| Crystal | Space group | Theory | Remark | Highest Γ-point phonon frequency [cm-1] |
|---|---|---|---|---|
| CdGa4Bi4Se | R3m | PBEsol | without LO-TO splitting | 221 |
| YLaCd4 | F-43m | PET-MAD-S 1.6 (machine-learned potential) | without LO-TO splitting | 185 |